Crystal & Symmetry & Method & Remark & Result & measured \\
\hline
EuY2O4 & Fd-3m & r2SCAN & without scattering by spins & phononic thermal conductivity κph parallel to the crystallographic a axis at 300 K from the BTE at the r2SCAN level 14.53 W/mK; κL along b at 300 K (r2SCAN, phonon BTE) 14.53 W/mK; phonon thermal conductivity along the c axis at 300 K from r2SCAN Boltzmann transport calculations 14.53 W/mK; κL (avg., isotopically pure, 300 K, r2SCAN-BTE) 14.57 W/mK; lattice thermal conductivity along the most conductive direction at 300 K (BTE, r2SCAN) 14.53 W/mK & - \\
LaZnPO & P4/nmm & r2SCAN+rVV10 & - & phononic thermal conductivity κph parallel to the crystallographic a axis at 300 K from the BTE at the r2SCAN level 11.01 W/mK; κL along b at 300 K (r2SCAN, phonon BTE) 11.01 W/mK; phonon thermal conductivity along the c axis at 300 K from r2SCAN Boltzmann transport calculations 4.33 W/mK; phonon mean free path at 50% cumulative lattice thermal conductivity at 300 K (BTE, r2SCAN) 33.8 nm; κL (avg., isotopically pure, 300 K, r2SCAN-BTE) 8.92 W/mK; Γ_4ph/Γ_total of heat-carrying phonons at 300 K (r2SCAN, BTE) 6.6 % & - \\
Cu2GaBS4 & I-4 & r2SCAN & - & phononic thermal conductivity κph parallel to the crystallographic a axis at 300 K from the BTE at the r2SCAN level 6.73 W/mK; κL along b at 300 K (r2SCAN, phonon BTE) 6.73 W/mK; phonon thermal conductivity along the c axis at 300 K from r2SCAN Boltzmann transport calculations 7.14 W/mK; phonon mean free path at 50% cumulative lattice thermal conductivity at 300 K (BTE, r2SCAN) 122.4 nm; κL (avg., isotopically pure, 300 K, r2SCAN-BTE) 6.95 W/mK; Γ_4ph/Γ_total of heat-carrying phonons at 300 K (r2SCAN, BTE) 9.0 % & - \\
Zr2N2Se & P63/mmc & r2SCAN & - & phononic thermal conductivity κph parallel to the crystallographic a axis at 300 K from the BTE at the r2SCAN level 21.30 W/mK; κL along b at 300 K (r2SCAN, phonon BTE) 21.30 W/mK; phonon thermal conductivity along the c axis at 300 K from r2SCAN Boltzmann transport calculations 12.20 W/mK; phonon mean free path at 50% cumulative lattice thermal conductivity at 300 K (BTE, r2SCAN) 44.0 nm; κL (avg., isotopically pure, 300 K, r2SCAN-BTE) 20.23 W/mK; Γ_4ph/Γ_total of heat-carrying phonons at 300 K (r2SCAN, BTE) 4.9 % & - \\
calcium ferrite-type MgAl2O4 & Pnma & r2SCAN & - & phononic thermal conductivity κph parallel to the crystallographic a axis at 300 K from the BTE at the r2SCAN level 5.95 W/mK; κL along b at 300 K (r2SCAN, phonon BTE) 16.11 W/mK; phonon thermal conductivity along the c axis at 300 K from r2SCAN Boltzmann transport calculations 6.24 W/mK; phonon mean free path at 50% cumulative lattice thermal conductivity at 300 K (BTE, r2SCAN) 10.2 nm; κL (avg., isotopically pure, 300 K, r2SCAN-BTE) 9.53 W/mK; Γ_4ph/Γ_total of heat-carrying phonons at 300 K (r2SCAN, BTE) 11.6 % & MgAl2O4 (Fd-3m): thermal conductivity = 15 W/(m K) (ceramic); MgAl2O4 (spinel, Fd-3m): thermal conductivity = 15.1 W/(m K) (ceramic) \\
Cd2SiO5 & Imm2 & r2SCAN & - & phononic thermal conductivity κph parallel to the crystallographic a axis at 300 K from the BTE at the r2SCAN level 1.46 W/mK; κL along b at 300 K (r2SCAN, phonon BTE) 1.28 W/mK; phonon thermal conductivity along the c axis at 300 K from r2SCAN Boltzmann transport calculations 1.45 W/mK; phonon mean free path at 50% cumulative lattice thermal conductivity at 300 K (BTE, r2SCAN) 35.2 nm; κL (avg., isotopically pure, 300 K, r2SCAN-BTE) 1.40 W/mK; Γ_4ph/Γ_total of heat-carrying phonons at 300 K (r2SCAN, BTE) 28.9 % & - \\
BaPo & Fm-3m & r2SCAN & - & phononic thermal conductivity κph parallel to the crystallographic a axis at 300 K from the BTE at the r2SCAN level 5.60 W/mK; κL along b at 300 K (r2SCAN, phonon BTE) 5.60 W/mK; phonon thermal conductivity along the c axis at 300 K from r2SCAN Boltzmann transport calculations 5.60 W/mK; phonon mean free path at 50% cumulative lattice thermal conductivity at 300 K (BTE, r2SCAN) 31.3 nm; κL (avg., isotopically pure, 300 K, r2SCAN-BTE) 5.61 W/mK; Γ_4ph/Γ_total of heat-carrying phonons at 300 K (r2SCAN, BTE) 19.0 % & - \\
half-Heusler ThPtSn & - & r2SCAN+rVV10 & - & phononic thermal conductivity κph parallel to the crystallographic a axis at 300 K from the BTE at the r2SCAN level 4.46 W/mK; κL along b at 300 K (r2SCAN, phonon BTE) 4.46 W/mK; phonon thermal conductivity along the c axis at 300 K from r2SCAN Boltzmann transport calculations 4.46 W/mK; phonon mean free path at 50% cumulative lattice thermal conductivity at 300 K (BTE, r2SCAN) 19.7 nm; κL (avg., isotopically pure, 300 K, r2SCAN-BTE) 4.54 W/mK; Γ_4ph/Γ_total of heat-carrying phonons at 300 K (r2SCAN, BTE) 9.0 % & - \\
PbAl2O4 & Ama2 & r2SCAN & - & phononic thermal conductivity κph parallel to the crystallographic a axis at 300 K from the BTE at the r2SCAN level 2.05 W/mK; κL along b at 300 K (r2SCAN, phonon BTE) 2.75 W/mK; phonon thermal conductivity along the c axis at 300 K from r2SCAN Boltzmann transport calculations 1.83 W/mK; phonon mean free path at 50% cumulative lattice thermal conductivity at 300 K (BTE, r2SCAN) 2.4 nm; κL (avg., isotopically pure, 300 K, r2SCAN-BTE) 2.21 W/mK; Γ_4ph/Γ_total of heat-carrying phonons at 300 K (r2SCAN, BTE) 22.1 % & - \\
InS & P63/mmc & r2SCAN+rVV10 & - & phononic thermal conductivity κph parallel to the crystallographic a axis at 300 K from the BTE at the r2SCAN level 15.32 W/mK; κL along b at 300 K (r2SCAN, phonon BTE) 15.32 W/mK; phonon thermal conductivity along the c axis at 300 K from r2SCAN Boltzmann transport calculations 2.15 W/mK; phonon mean free path at 50% cumulative lattice thermal conductivity at 300 K (BTE, r2SCAN) 77.7 nm; κL (avg., isotopically pure, 300 K, r2SCAN-BTE) 11.02 W/mK; Γ_4ph/Γ_total of heat-carrying phonons at 300 K (r2SCAN, BTE) 17.0 % & - \\
Ca2HgZnS4 & I-42m & r2SCAN & - & phononic thermal conductivity κph parallel to the crystallographic a axis at 300 K from the BTE at the r2SCAN level 2.01 W/mK; κL along b at 300 K (r2SCAN, phonon BTE) 2.01 W/mK; phonon thermal conductivity along the c axis at 300 K from r2SCAN Boltzmann transport calculations 1.03 W/mK; phonon mean free path at 50% cumulative lattice thermal conductivity at 300 K (BTE, r2SCAN) 7.5 nm; κL (avg., isotopically pure, 300 K, r2SCAN-BTE) 1.69 W/mK; Γ_4ph/Γ_total of heat-carrying phonons at 300 K (r2SCAN, BTE) 22.0 % & - \\
Y6MnSi2S14 & P3 & r2SCAN & without scattering by spins & phononic thermal conductivity κph parallel to the crystallographic a axis at 300 K from the BTE at the r2SCAN level 1.87 W/mK; κL along b at 300 K (r2SCAN, phonon BTE) 1.87 W/mK; phonon thermal conductivity along the c axis at 300 K from r2SCAN Boltzmann transport calculations 2.13 W/mK; κL (avg., isotopically pure, 300 K, r2SCAN-BTE) 1.97 W/mK; lattice thermal conductivity along the most conductive direction at 300 K (BTE, r2SCAN) 2.13 W/mK & - \\